LDA gives a freestanding sheet of NbMoSe2Te2 (-1.5% biaxial strain in its plane) a density of states within about 0.2 eV of the Fermi energy of 0.457 states/eV per atom.
GFN1-xTB (tight binding) predicts that NbWSe4 (space group C2/m) (-1% biaxial strain in the (100) plane) has a density of states within about 0.4 eV of the Fermi energy of 0.644 states/eV per atom.